compound	system	functional	shortest bond from adsorbate Co to surface Co [Å]	shortest bond from adsorbate C to surface Co [Å]	shortest bond from adsorbate O to surface Co [Å]	longest C-C bond length within the adsorbate [Å]	longest C-O bond length within the adsorbate [Å]	Co-O bond length within the adsorbate [Å]
Co(acac) adsorbed on Co(0001)	acac: acetylacetonate	rev-vdW-DF2	2.20	2.01	1.99	1.51	1.36	1.84